formula & space group & case & method & conduction band minimum below the vacuum level [eV] \\
\hline
LuYO3 & C2 & (11-1) surface, ending in Lu2YO3 over LuO3, from the bulk band edges & hybrid DFT (HSE06) & 0.4 \\